DFT results

Task: estimate the DFT (PBEsol) result for anatase TiO2 with 1 In for Ti and 1 interstitial H in 16 formula units (lowest arrangement found, stress-free, space group Pm, the ideal anatase cell's axes a ≤ b, single domain at 0 K and fixed strain) (remark: the same calculation in r2SCAN+rVV10 missed its lab check; the cell is polar, so this may be a frozen ferroelectric's response).
Answer: dielectric constant along a between fields of ±1 MV/cm 77.6, P(1 MV/cm) − P(0) along a in the stiffer sense 5.48 μC/cm2, ESD at 1 MV/cm along a (stiffer bias polarity) 2.57 J/cm³, field-induced polarization along a at 1 MV/cm (softer sense) 8.09 μC/cm2 and energy storage density at 1 MV/cm along the a axis, in the softer sense 2.97 J/cm³